DFT results

amorphous-phase InGaZnO4, Ga atom (bonded to 4 O; 3.84 Å from the defect) at an O vacancy (charge +2; the missing O was bonded to 2 Ga and 1 Zn; nearest metals Zn at 1.9 Å, Ga at 2.1 Å, Ga at 2.7 Å, In at 3.6 Å and Ga at 3.8 Å) by HSE06 on r2SCAN geometries (remark: such values missed their lab check; a learned potential made the glass; includes a lasting rearrangement of the glass) -> C_Q(⁷¹Ga) 13.6 MHz